Compound  Symmetry  Case  Functional  net μ_spin per cell [μ_B]  Largest atomic spin magnetic moment [μ_B]
LuScSi2O7  C2  neutral Si vacancy, 33-atom cell  r²SCAN  4  0.930